rocksalt yttrium arsenide(100) | DFT-PBE | surface formation energy 0.66 J m-2
mixed-linker MOF Mg(aminopyrazine)(pyrazine)TiF₆ | PBE-D4 | limiting pore aperture 3.09 Å | binding energy of CO₂ 42.9 kJ mol⁻¹ | binding energy of C₂H₂ 48.6 kJ mol⁻¹ | xenon binding strength 34.5 kJ mol⁻¹